Simulation summary

Mo2N(001) on top of Cr3C2(001) by r2SCAN+rVV10 -> W_sep 4.26 J/m2, shortest interatomic distance across the interface 2.05 Å, Φ(Mo2N) − Φ(Cr3C2) -1.05 eV